Computed values

Formula & Symmetry & Method & Result \\
\hline
Rb3Cu3As2 & R-3m & r²SCAN with spin-orbit coupling & spin splitting at the valence edge in r2SCAN 0.000 meV; Rashba coefficient of the valence edge in r2SCAN 0.00 eV Å; spin splitting at the conduction edge in r2SCAN 0.000 meV; Rashba coefficient of the conduction edge in r2SCAN 0.00 eV Å; valley splitting of the valence edge in r2SCAN 0.000 meV \\
tellurium dibromide & P2$_1$/c & r²SCAN with spin-orbit coupling & spin splitting at the valence edge in r2SCAN 0.000 meV; Rashba coefficient of the valence edge in r2SCAN 0.00 eV Å; spin splitting at the conduction edge in r2SCAN 0.000 meV; Rashba coefficient of the conduction edge in r2SCAN 0.00 eV Å; valley splitting of the valence edge in r2SCAN 0.000 meV \\
HfLu$_2$CaO$_6$ & P2$_1$ & r²SCAN with spin-orbit coupling & spin splitting at the valence edge in r2SCAN 5 meV; Rashba coefficient of the valence edge in r2SCAN 0.11 eV Å; share of the valence edge's spins on one axis in r2SCAN 74 %; overall share of the valence edge's spins on one axis in r2SCAN 65 %; spin splitting at the conduction edge in r2SCAN 19 meV \\
WBiLuO$_6$ & Pc & r²SCAN with spin-orbit coupling & spin splitting at the valence edge in r2SCAN 34 meV; Rashba coefficient of the valence edge in r2SCAN 0.31 eV Å; share of the valence edge's spins on one axis in r2SCAN 100 %; overall share of the valence edge's spins on one axis in r2SCAN 98 %; spin splitting at the conduction edge in r2SCAN 48 meV \\
InTlCl$_2$ & P2$_1$/m & r²SCAN with spin-orbit coupling & spin splitting at the valence edge in r2SCAN 0.000 meV; Rashba coefficient of the valence edge in r2SCAN 0.00 eV Å; spin splitting at the conduction edge in r2SCAN 0.000 meV; Rashba coefficient of the conduction edge in r2SCAN 0.00 eV Å; valley splitting of the valence edge in r2SCAN 0.000 meV \\
Rb$_2$PoI$_6$ & I4/m & r²SCAN with spin-orbit coupling & spin splitting at the valence edge in r2SCAN 0.000 meV; Rashba coefficient of the valence edge in r2SCAN 0.00 eV Å; spin splitting at the conduction edge in r2SCAN 0.000 meV; Rashba coefficient of the conduction edge in r2SCAN 0.00 eV Å; valley splitting of the valence edge in r2SCAN 0.000 meV \\
BiKO$_2$ & C2/c & r²SCAN with spin-orbit coupling & spin splitting at the valence edge in r2SCAN 0.000 meV; Rashba coefficient of the valence edge in r2SCAN 0.00 eV Å; spin splitting at the conduction edge in r2SCAN 0.000 meV; Rashba coefficient of the conduction edge in r2SCAN 0.00 eV Å; valley splitting of the valence edge in r2SCAN 0.000 meV \\
BiCs$_4$SbCl$_{12}$ & P4/mmm & r²SCAN with spin-orbit coupling & spin splitting at the valence edge in r2SCAN 0.000 meV; Rashba coefficient of the valence edge in r2SCAN 0.00 eV Å; spin splitting at the conduction edge in r2SCAN 0.000 meV; Rashba coefficient of the conduction edge in r2SCAN 0.00 eV Å; valley splitting of the valence edge in r2SCAN 0.000 meV \\